[PBE] HfTiZr2S8 (C222): cell length a = 7.092 Å, cell length b = 11.11 Å, c-axis length = 7.093 Å, density ρ = 3.954 g/cc, mean nearest-neighbor separation = 2.477 Å, shortest Hf nearest-neighbour distance = 2.513 Å